PbSnTeSe in P4/mmm | SCAN (remark: doubtful: it includes the strain energy of another functional's geometry) | mixing energy relative to PbSnTe₂ and PbSnSe₂ in the P4/mmm structure: 46.89 meV/atom